First-principles data

compound, space group, case, method, average outward movement of the atoms coordinating the defect site [Å], greatest distance moved by any host atom [Å]
ordered Sc₀.₅Al₀.₅N, No. 123, "neutral scandium monovacancy, simulation box of 32 atoms", PBEsol, 0.041, 0.079